Calculated properties

formula; symmetry; theory; calculated energy gap [eV]
PbIn2HgCl4; C2/m; HSE06; 2.0
RhIrP4; Pc; LC-ωPBE; 5.5